Computed values

a Si dangling bond (backed by three Si) near the interface of HfSiO4 on Si(001), 0.6 Å into the Si from interface 2, the lower (001) face of Si against HfSiO4, Fermi level at the VBM of Si, against H2 molecules / DFT-r2SCAN (remark: one site in one model; not checked against measurements) / ΔE<sub>f</sub> (q = +1) from the H-terminated site 1.32 eV / ΔE<sub>f</sub> (q = 0) from the H-terminated site 1.13 eV / ΔE<sub>f</sub> (q = -1) from the H-terminated site 1.73 eV
trivalent germanium bonded to three other Ge atoms near the Ge(001)/GeO<sub>2</sub> interface (nitrided GeO<sub>2</sub>), 0.9 Å into the Ge from interface 1, Fermi level at the VBM of Ge, against H2 molecules / DFT-r2SCAN (remark: one site in one model; not checked against measurements) / ΔE<sub>f</sub> (q = 0) from the H-terminated site 0.71 eV / ΔE<sub>f</sub> (q = -1) from the H-terminated site 0.53 eV
near-interface N dangling bond back-bonded to three Ga atoms in Al<sub>2</sub>SiO<sub>5</sub>/GaN(0001), 1.2 Å into the GaN from interface 2, the N face, (000-1), of GaN against Al2SiO5, Fermi level at the VBM of GaN, against H2 molecules / DFT-HSE06 (remark: one site in one model; not checked against measurements) / ΔE<sub>f</sub> (q = 0) from the H-terminated site 2.60 eV / ΔE<sub>f</sub> (q = -1) from the H-terminated site 3.97 eV
an N dangling bond (backed by three Ga) near the interface of Al2O3 on Al0.25Ga0.75N(0001), 1.2 Å into the Al0.25Ga0.75N from interface 2, the N face, (000-1), of Al0.25Ga0.75N against Al2O3, Fermi level at the VBM of Al0.25Ga0.75N, against H2 molecules / HISS (remark: one site in one model; not checked against measurements) / ΔE<sub>f</sub> (q = 0) from the H-terminated site 2.56 eV / ΔE<sub>f</sub> (q = -1) from the H-terminated site 4.56 eV
•C≡Si3 defect near the SiO<sub>2</sub>/4H-SiC(1-100) interface, 1.4 Å into the 4H-SiC from interface 2, Fermi level at the VBM of 4H-SiC, against H2 molecules / HISS (remark: one site in one model; not checked against measurements) / ΔE<sub>f</sub> (q = +1) from the H-terminated site 2.31 eV / ΔE<sub>f</sub> (q = 0) from the H-terminated site 2.18 eV / ΔE<sub>f</sub> (q = -1) from the H-terminated site 4.34 eV
a Si dangling bond (backed by three Si) near the interface of Al2O3/SiO2 on Si(001), 0.5 Å into the Si from interface 1, the upper (001) face of Si against SiO2, Fermi level at the VBM of Si, against H2 molecules / DFT-r2SCAN (remark: one site in one model; not checked against measurements) / ΔE<sub>f</sub> (q = 0) from the H-terminated site 1.13 eV / ΔE<sub>f</sub> (q = -1) from the H-terminated site 1.68 eV
silicon dangling bond with two O back-bonds and one Si back-bond near the SiO<sub>2</sub>/Si(111) interface, 1.4 Å into the amorphous SiO2 from interface 1, Fermi level at the VBM of Si, against H2 molecules / DFT-r2SCAN (remark: one site in one model; not checked against measurements) / ΔE<sub>f</sub> (q = +1) from the H-terminated site 1.18 eV / ΔE<sub>f</sub> (q = 0) from the H-terminated site 1.50 eV
O dangling bond with two Hf back bonds close to the interface of amorphous HfO<sub>2</sub> on monolayer MoS<sub>2</sub>, 1.2 Å into the amorphous HfO2 from interface 1, Fermi level at the VBM of monolayer MoS2, against H2 molecules / HSE06+D3(BJ) (remark: one site in one model; not checked against measurements) / ΔE<sub>f</sub> (q = 0) from the H-terminated site 2.88 eV / ΔE<sub>f</sub> (q = -1) from the H-terminated site 3.31 eV
(Ge)(O)(Si)Si dangling-bond center, with the DB on the central Si, near the SiO<sub>2</sub>/Si<sub>0.5</sub>Ge<sub>0.5</sub>(001) interface (Si<sub>0.5</sub>Ge<sub>0.5</sub> coherently strained to Si), 0.7 Å into the Si0.5Ge0.5 from interface 2, Fermi level at the VBM of Si0.5Ge0.5, against H2 molecules / DFT-r2SCAN (remark: one site in one model; not checked against measurements) / ΔE<sub>f</sub> (q = +1) from the H-terminated site 1.14 eV / ΔE<sub>f</sub> (q = 0) from the H-terminated site 1.01 eV / ΔE<sub>f</sub> (q = -1) from the H-terminated site 1.65 eV
Ge DB backed by three Ge atoms near the Ge(001)/Al<sub>2</sub>O<sub>3</sub> interface, 0.5 Å into the Ge from interface 2, the lower (001) face of Ge against Al2O3, Fermi level at the VBM of Ge, against H2 molecules / DFT-r2SCAN (remark: one site in one model; not checked against measurements) / ΔE<sub>f</sub> (q = 0) from the H-terminated site 0.67 eV / ΔE<sub>f</sub> (q = -1) from the H-terminated site 0.55 eV
twofold-coordinated N with a dangling bond (bonded to two Si) near the Si<sub>3</sub>N<sub>4</sub>/Si(001) interface, 0.7 Å into the Si from interface 1, Fermi level at the VBM of Si, against H2 molecules / HISS (remark: one site in one model; not checked against measurements) / ΔE<sub>f</sub> (q = +1) from the H-terminated site 1.96 eV / ΔE<sub>f</sub> (q = -1) from the H-terminated site 2.28 eV
N dangling bond (backed by two Si) near the interface of SiO2 on Si3N4 (model 2), 5.1 Å into the amorphous Si3N4 from interface 1, Fermi level at the VBM of amorphous Si3N4, against H2 molecules / DFT-HSE06 (remark: one site in one model; not checked against measurements) / ΔE<sub>f</sub> (q = +1) from the H-terminated site 2.35 eV / ΔE<sub>f</sub> (q = 0) from the H-terminated site 2.64 eV / ΔE<sub>f</sub> (q = -1) from the H-terminated site 3.73 eV